DFT results

## ordered HfSSe0.5Te0.5, freestanding sheet
PBEsol results
lattice constant a: 3.689 Å
cell parameter along the b axis: 6.404 Å
average nearest-neighbour interatomic distance: 2.600 Å
thickness between the outermost atoms: 3.272 Å
shortest S–neighbor distance in the first coordination shell: 2.509 Å
maximum first-shell bond length around sulfur: 2.532 Å